r2SCAN+rVV10//rev-vdW-DF2 predicts that Al(CH3)3 adsorbed on the mixed aluminum/nickel-terminated (110) face of NiAl already covered with 2.1 PF3 species per square nanometer (cell cross-section 0.94 nm^2) (remark: the same calculation in rev-vdW-DF2 missed its lab check on clean surfaces) has an adsorption energy E_ads (negative = bound) of -1.05 eV and a ΔΔE_ads vs. clean surface (positive = weaker binding) of 0.04 eV.

LC-ωPBE-D3(BJ)/SMD//B3LYP-D4 gives Si-Si bond oxidation by peracetic acid in water (Si cluster model SiF3-SiH(SiH3)2) (extra explicit H2O: 3, etchant: 1 mol/L, reaction type: multistep oxidation) (remark: this method missed its lab check; the change with temperature is unreliable) a log10 of the Eyring rate constant per bond (s⁻¹) at 80 °C and 1 M etchant of 1.5.

HSE06 on r2SCAN+rVV10 geometries predicts that a free-standing (001) film of 4 cation layers cut from polar orthorhombic (Pca21) HfO2 (polar axis c, 1×2 cell, with 1 × (O²⁻ added on the positive face and O²⁻ taken off on the negative face) per 52 Å² cell) (remark: not checked against measurements; it may have no barrier to the lower form; only metastable; the k-mesh can miss a band edge) has an ionization energy at the positive polar face of 7.23 eV, an E_vac − E_VBM at the negative polar surface of 8.13 eV, an EA (positive polar face) of 2.83 eV, an electron affinity of the negative polar surface of 3.73 eV and a calculated band gap (counting any surface states) of 4.40 eV.

r2SCAN with HSE06 band edges predicts that a P interstitial defect (P_{i}) in luzonite-type Ga0.75Al0.25As (ordered alloy, at the chemical-potential limit that minimizes the defect formation energy, μ_P = -0.24 eV referenced to the element) (remark: a lower state may be missing; an unsure finite-size correction; not checked against measurements) has a ΔEf(q = +3) with the Fermi energy at the VBM of 3.59 eV.

r2SCAN+rVV10//rev-vdW-DF2 gives the reaction Mo(CH2CHCH2)Cp(CO)2* → Mo(cyclo[CCHCHCHCH])(CH2CHCH2)(CO)2* + H* on Mo(110) precovered with 11.4 O per nm² (cell cross-section 1.75 nm^2) (remark: the same calculation in rev-vdW-DF2 missed its lab check on clean surfaces' barriers; the layer has a lower arrangement that the search missed; the layer rearranges into a higher form than its reference, and a lower one may exist) an Ea,app (from the gas-phase reactant) of -0.08 eV.

r2SCAN on HSE06 geometries gives a defect pair of a Ca dopant on a Zr site and a Ta dopant on a Zr site (CaZr–TaZr) in monoclinic ZrO2 (P2_1/c, monoclinic) (charge 0, spin 1/2, about C1 symmetry, nucleus: O with 3 Zr at 2.04 to 2.18 Å, 2.8 Å from the atom with the most spin) (remark: this charge is never the stable one) a ¹⁷O nuclear quadrupole coupling e²Qq/h of -1.21 MHz and a Voronoi atomic spin population ρ of 0.056 electrons.

r2SCAN with half a core hole predicts that an O atom (neighbours Ga at 1.91 Å (which has 4 O), Ga at 1.97 Å (5 O), In at 2.23 Å (5 O), In at 2.26 Å (5 O); 2.9 Å from the defect) at an O vacancy (charge +2; the missing O was bonded to 2 In and 1 Ga; nearest metals Ga at 1.8 Å, In at 2.5 Å, In at 2.6 Å, In at 2.9 Å and In at 3.4 Å) in non-crystalline In-Ga oxide of metal composition In:Ga = 2:1 (broadened by 1 eV, energy scale aligned to the experimental peak of ZnO) (remark: such values missed their lab check; a learned potential made the glass; includes a lasting rearrangement of the glass) has an O K-edge onset energy (σ = 0.25 Mb) of 532.26 eV, a normalized first moment of the O K-edge XAS spectrum over 528–548 eV of 539.10 eV, an O K-edge XANES peak energy (peak 1 of 4) of 534.9 eV, a position of the 2nd of 4 oxygen K-edge absorption peaks of 538.3 eV, an energy position of peak 3 of 4 in the O K-edge absorption spectrum of 540.8 eV and a position of the 4th of 4 absorption peaks at the O K edge of 543.5 eV.

HSE06 on r2SCAN geometries gives a Zn atom (bonded to 4 O; 3.50 Å from the defect) at interstitial H (charge -1; as H on metal; nearest metals Zn at 1.6 Å, Zn at 1.7 Å, In at 3.3 Å, Zn at 3.5 Å and In at 3.6 Å) in non-crystalline In-Zn oxide of metal composition In:Zn = 1:1 (remark: such values missed their lab check; a learned potential made the glass; usually not the lowest form at this charge; the sign means little, as η is near 1) a ⁶⁷Zn C_Q of -14.4 MHz.